Computed values

With GGA-PBEsol, we obtain for ordered Au2PbAsP0.5Sb0.5 (space group No. 8) (remark: doubtful: the cell and its end members may not have kept one structure) an energy relative to the composition-weighted average of Au4Pb2P3Sb and Au4Pb2As3Sb in their Cm forms of 4.634 meV per atom.